Calculated properties

Q: What does r2SCAN give for an extra C atom in amorphous Al60Ti40 (in one cell, at the highest saddle of the easiest endless path, with nearby atoms Al 1.99, Ti 2.01, Ti 2.02, Al 2.03 Å away, without zero-point energy) (remark: not checked against measurements; for H in metallic glasses such barriers are mostly above the measured ones; a learned potential made the glass)?
A: The permeation barrier per C atom with respect to diamond is 0.78 eV and the activation energy for diffusion is 1.78 eV.

Q: What does PBEsol give for perovskite BaZrO<sub>3</sub> with 1 Zr replaced by Si in a supercell of 8 formula units (stress-relaxed, space-group P1, pseudocubic cell edges a ≤ b ≤ c) (remark: not checked against measurements; functionals disagree on how polar it is; the cell is polar, so this may be a frozen ferroelectric's response; its symmetry isn't settled; includes local shifts around the defects)?
A: The ionic dipole moment per unit volume from formal charges is 4.7 μC cm⁻².

Task: estimate the harmonic transition-state theory on r2SCAN+rVV10//rev-vdW-DF2 result for the bond-breaking step that turns adsorbed HfNF<sub>3</sub> into adsorbed HfNF<sub>2</sub> plus fluorine adatom on Hf/N-terminated HfN(100) (remark: the same calculation in rev-vdW-DF2 missed its lab check on barriers).
Answer: log10 of the forward rate constant in s⁻¹ at 200 °C -1.5, log10 of the forward rate constant in s⁻¹ at 300 °C 1.0, log10 of the forward rate constant in s⁻¹ at 400 °C 2.8 and log10 of the reverse reaction rate per site in s⁻¹ at unit coverages and 300 °C 6.7

Task: estimate the rev-vdW-DF2//r2SCAN+rVV10 result for the reaction O-H* + O-Ga(OH)2* → (O)2Ga(OH)* + H2O (condensation; following O-H* + GaMe3 → O-GaMe2* + CH4 and then O-GaMe2* + H2O → O-GaMe(OH)* + CH4 and then O-GaMe(OH)* + H2O → O-Ga(OH)2* + CH4; the grafted Ga is bonded to one O and one OH of the surface) on a-SiO<sub>2</sub> at a surface coverage of 4.1 OH/nm² (in-plane supercell area of 1.45 nm²) (remark: not checked against measurements; one patch of a glass that a learned potential made).
Answer: energy of the separated products relative to the initial state 0.71 eV, reaction energy to the adsorbed products, before desorption -0.30 eV and gaseous product desorption energy 1.01 eV